Computed values

Crystal, Symmetry, System, measured, Theory, Remark, Result
Mn6Fe3Co2Ni, "Cm, no. 8", "(001) biaxial strain, ε = +1.5%", -, MEAM (force field), -, elastic strain energy 3.104 meV/atom; mean in-plane normal stress in the tension-positive convention 2.697 GPa
ScSbSe3, "Cc, no. 9", -, -, GGA-PBEsol, -, "⟨dNN⟩ (Sc site, 6-fold coordination) 2.732 Å"
Ca4N2HBr, "R-3m, no. 166", -, -, GGA-PBEsol, -, "theoretical direct gap Eg,dir 2.194 eV"
PAt3, R-3, on the lattice of AsAt3, -, vdW-DF2, -, modulus of rigidity (Hill average) 3.87 GPa; VRH Young's modulus 9.86 GPa; elastic stiffness coefficient c11 12.70 GPa; elastic stiffness coefficient c12 4.32 GPa; elastic stiffness coefficient c13 4.76 GPa
Ba2TiO3H, "Immm, no. 71", -, -, HSE, -, atomic volume 15.2 Å3/atom
Hf2MnFe3, "R-3m, no. 166", -, -, r²SCAN, -, mean density of states in a window of roughly ±0.2 eV centred on EF 0.401 states/eV per atom; spin polarization P close to the Fermi level 30.43 %; maximum site-projected spin moment 2.760 μB
Nb3B4, "Immm, no. 71", "ε_biax = +2% in the (100) plane, all other strains zero", -, r²SCAN, -, average nearest-neighbor distance ⟨dNN⟩ 2.098 Å; minimum distance from B to its nearest neighbors 1.845 Å; maximum distance from B to its first-shell neighbors 1.852 Å
perovskite potassium trifluorozincate, -, -, -, r²SCAN, doubtful, harmonic mean of the directional hole effective masses 1.137 m_0
MgBe2Zn2S5, "R3m, no. 160", "(10-10) biaxial strain, ε = -2%", -, GGA-PBEsol, -, harmonic mean of the directional hole effective masses 0.522 m_0; elastic strain energy 7.062 meV/atom; mean in-plane normal stress in the tension-positive convention -3.122 GPa
Mn2Rh5Cu, "I4/mmm, no. 139", -, -, r²SCAN, not the ground state, net spin moment 0.08 μB per atom
Bi3PTe6, "R3m, no. 160", -, -, rev-vdW-DF2, doubtful: the gap is so narrow that the bands may be crossed or inverted, theoretical band gap 0.11 eV
InSb, Cmcm, +1% biaxial strain in the (010) plane, "unstrained InSb (zincblende, F-43m): band gap 0.17 eV (300 K)", LDA, -, theoretical band gap 0.00 eV